DFT results

PET-MAD-S 1.6 (machine-learned potential) run on Hg4S3Te in I-42m, -1.2% equibiaxial strain in (001) finished: energy relative to the unstrained cell = 0.922 meV/atom, mean in-plane stress, positive in tension = -0.421 GPa
PET-OMat-S (machine-learned potential) run on Li7NbO6 in R3, -2% equibiaxial strain in (0001) finished: energy relative to the unstrained cell = 4.314 meV/atom, mean in-plane stress, positive in tension = -3.724 GPa
MACE-MPA-0+D3(BJ) (machine-learned potential) run on Ga2SeTe in P3m1, -0.8% equibiaxial strain in (0001) finished: energy relative to the unstrained cell = 0.886 meV/atom, mean in-plane stress, positive in tension = -0.671 GPa
PET-OMat-S (machine-learned potential) run on AgAu3In in P3m1, +2% equibiaxial strain in (0001) finished: energy relative to the unstrained cell = 6.230 meV/atom, mean in-plane stress, positive in tension = 2.410 GPa
PET-OMat-S (machine-learned potential) run on Ag5NiSn2 in Pm, +3.6% biaxial strain in (100), no Poisson relaxation finished: energy relative to the unstrained cell = 21.38 meV/atom, mean in-plane stress, positive in tension = 4.676 GPa
SevenNet-l3i5 (machine-learned potential) run on NbP2Ta in Imm2, +1% equibiaxial strain in (001) finished: energy relative to the unstrained cell = 3.671 meV/atom, mean in-plane stress, positive in tension = 3.651 GPa
PBE run on w-InN, -1.5% equibiaxial strain in (0001) finished: energy relative to the unstrained cell = 5.765 meV/atom, mean in-plane stress, positive in tension = -3.759 GPa
MACE-MPA-0 (machine-learned potential) run on Na4MgAu in I422, +3% biaxial strain in the (110) plane, other dimensions held finished: energy relative to the unstrained cell = 6.629 meV/atom, mean in-plane stress, positive in tension = 1.143 GPa
PET-OMat-S (machine-learned potential) run on Fe2Ni8PdPt in P2/m, +1% equibiaxial strain in (001) finished: energy relative to the unstrained cell = 2.351 meV/atom, mean in-plane stress, positive in tension = 3.186 GPa
rigid-ion Morse (force field) run on MgO2Zn in P3m1, uniaxial strain ε = +3% along [0001] finished: energy relative to the unstrained cell = 2.755 meV/atom, uniaxial stress, positive in tension = 2.745 GPa
rigid-ion Morse (force field) run on GeO8SiZr2 in I-4, -1% equibiaxial strain in (100) finished: energy relative to the unstrained cell = 2.989 meV/atom, mean in-plane stress, positive in tension = -4.775 GPa
PBE run on GaInTe2 in I222, +2% biaxial strain in (100), no Poisson relaxation finished: energy relative to the unstrained cell = 2.780 meV/atom, mean in-plane stress, positive in tension = 0.831 GPa
PBE run on BaCaO6Ti2 in P4/mmm, +1.5% equibiaxial strain in (110) finished: energy relative to the unstrained cell = 5.428 meV/atom, mean in-plane stress, positive in tension = 4.861 GPa
Stillinger-Weber (force field) run on Cd2Te3Zn in Cm, uniaxial strain ε = +1% along [001] finished: energy relative to the unstrained cell = 0.543 meV/atom, uniaxial stress, positive in tension = 0.550 GPa
PET-OMat-S (machine-learned potential) run on Ge2N4Si in I-42d, -3.6% biaxial strain in (001), no Poisson relaxation finished: energy relative to the unstrained cell = 42.92 meV/atom, mean in-plane stress, positive in tension = -18.30 GPa
PBEsol run on LaZn5 in P6/mmm, -0.8% equibiaxial strain in (0001) (remark: doubtful) finished: energy relative to the unstrained cell = 1.268 meV/atom
SevenNet-l3i5 (machine-learned potential) run on Mg2N4SiSn in C2, +3.6% biaxial strain in (001), no Poisson relaxation finished: energy relative to the unstrained cell = 32.65 meV/atom, mean in-plane stress, positive in tension = 10.85 GPa
PBEsol run on N4Nb3Ta in Pmm2, +4.5% biaxial strain in (001), no Poisson relaxation finished: energy relative to the unstrained cell = 104.2 meV/atom, mean in-plane stress, positive in tension = 31.72 GPa
CHGNet 0.3.0 (machine-learned potential) run on Cr2Te3 in P-31c, +3% biaxial strain in the (0001) plane finished: energy relative to the unstrained cell = 4.223 meV/atom, mean in-plane stress, positive in tension = 0.928 GPa
MACE-MPA-0 (machine-learned potential) run on HfNbO8Ti2 in Pmmm, -3.6% biaxial strain in (001), no Poisson relaxation finished: energy relative to the unstrained cell = 57.33 meV/atom, mean in-plane stress, positive in tension = -24.16 GPa
MEAM (force field) run on FeMnNi6 in P4/mmm, uniaxial strain ε = +1% along [001] finished: energy relative to the unstrained cell = 0.492 meV/atom, uniaxial stress, positive in tension = 1.379 GPa
PBEsol run on MgZn in P6_3/mmc, -2% equibiaxial strain in (0001) (remark: doubtful) finished: energy relative to the unstrained cell = 5.365 meV/atom
PET-OMat-S (machine-learned potential) run on WO3 in P4/nmm, +1.5% biaxial strain in the (001) plane, other dimensions held (remark: doubtful) finished: energy relative to the unstrained cell = 11.84 meV/atom, mean in-plane stress, positive in tension = 8.726 GPa
PBE run on Ga3SSe2, ultrathin sheet, +3% in-plane biaxial strain (remark: doubtful) finished: energy relative to the unstrained cell = 13.51 meV/atom